Simulation summary

Compound	Space group	Case	Method	Remark	Result
Cd3 S1 Te3 Zn1	Pmm2	[001] axis strained uniaxially by +2%	r2SCAN	-	lowest optical phonon at the zone centre (negative if imaginary) 31.06 cm⁻¹
Hf1 Ti1 V4	F4̄3m	-	HSE06	-	lowest optical phonon at the zone centre (negative if imaginary) -219.6 cm⁻¹
Mg1 S3 Sr2	P3̄m1	-	r2SCAN	-	lowest optical phonon at the zone centre (negative if imaginary) 90.80 cm⁻¹; mean lattice thermal conductivity at 300 K 2.610 W/(m K); lattice thermal conductivity across the c axis at 300 K 2.409 W/(m K); lattice thermal conductivity along the c axis at 300 K 3.010 W/(m K); mean lattice thermal conductivity at 300 K with a single isotope of each element 2.623 W/(m K)
CdGaAlSSe3	P1	+2% biaxial strain in the (001) plane, other dimensions held	SevenNet-0 (machine-learned potential)	-	lowest optical phonon at the zone centre (negative if imaginary) 59.80 cm⁻¹
Ag1 Ga1 Zn2	R3m	+3.38% [11̄00]/[112̄0] shear strain	r2SCAN	-	lowest optical phonon at the zone centre (negative if imaginary) 52.76 cm⁻¹
Mo2 P3	P6̄m2	(0001) in-plane biaxial strain of +2.25%, no out-of-plane cell relaxation	PBEsol	-	lowest optical phonon at the zone centre (negative if imaginary) 140.3 cm⁻¹
molybdenum dinitride	P6̄m2	(0001) in-plane biaxial strain of -3%, no out-of-plane cell relaxation	PET-MAD-S 1.6 (machine-learned potential)	-	lowest optical phonon at the zone centre (negative if imaginary) 559.4 cm⁻¹
Y2AlInO6	P21/c	-	MACE-MPA-0+D3(BJ) (machine-learned potential)	-	lowest optical phonon at the zone centre (negative if imaginary) 95.52 cm⁻¹
Ba1 H1 Mg1 P1	P6₃mc	under biaxial strain of -3% in the (0001) plane	PBEsol	-	lowest optical phonon at the zone centre (negative if imaginary) 67.68 cm⁻¹; mean electronic relative permittivity 7.254; long-wavelength refractive index (mean over directions) 2.693
Ca1 F6 Fe1 In1	P3m1	-	r2SCAN	-	lowest optical phonon at the zone centre (negative if imaginary) -128.7 cm⁻¹
Hg2 Se1 Te1	P3m1	-	r2SCAN	-	lowest optical phonon at the zone centre (negative if imaginary) 14.81 cm⁻¹
As1 B4 N2 P1	P3m1	at 3 gigapascals	PET-OMat-S (machine-learned potential)	-	lowest optical phonon at the zone centre (negative if imaginary) 131.0 cm⁻¹
C2 Cs1 Cu1	P4₂/mmc	-	PBEsol	doubtful: two programs disagree under PBEsol	lowest optical phonon at the zone centre (negative if imaginary) 28.46 cm⁻¹
Ag2HfSe3	Imm2	-	PBEsol	-	lowest optical phonon at the zone centre (negative if imaginary) 27.45 cm⁻¹
F6 Pb1 Ti1	Fm3̄m	at the lattice parameters of CaTiF₆	LDA	-	lowest optical phonon at the zone centre (negative if imaginary) -142.6 cm⁻¹
Ag1 Nb1 Ti1 W1	Pmmm	-	PBEsol	-	lowest optical phonon at the zone centre (negative if imaginary) 101.2 cm⁻¹
N6 Sr1	Fddd	at 7.5 gigapascals	AM05	-	lowest optical phonon at the zone centre (negative if imaginary) -55.86 cm⁻¹
beta-silver cadmium iodide	I4̄2m	under biaxial strain of +1.2% in the (100) plane	HISS	-	lowest optical phonon at the zone centre (negative if imaginary) 28.94 cm⁻¹
Hf1 N6 Ti1 Zr4	P3m1	-	SevenNet-0 (machine-learned potential)	-	lowest optical phonon at the zone centre (negative if imaginary) 70.56 cm⁻¹
Cd3 Hg1 S2 Te2	P3m1	-	PET-OMat-S (machine-learned potential)	-	lowest optical phonon at the zone centre (negative if imaginary) 18.06 cm⁻¹
Al1 Cu4 Sc1	F4̄3m	-	PBEsol	-	lowest optical phonon at the zone centre (negative if imaginary) 91.02 cm⁻¹
H2 I1 Lu1	R3̄m	-	rVV10	-	lowest optical phonon at the zone centre (negative if imaginary) 36.60 cm⁻¹
Al2 As2 In1 P1	Immm	-	PET-OMAD-S (machine-learned potential)	-	lowest optical phonon at the zone centre (negative if imaginary) 74.96 cm⁻¹
Ag2 Si1	Immm	-	LDA	-	lowest optical phonon at the zone centre (negative if imaginary) 80.82 cm⁻¹